First-principles data

[r2SCAN] cubic MnW in Pm-3m, #221: bulk modulus = 205 GPa